Calculated properties

BaPdNiO4 (space group Imma), Sr substituting for Ba, 1 in 4 by GAM → net spin moment of the cell 8 μB, largest spin moment on one atom 1.467 μB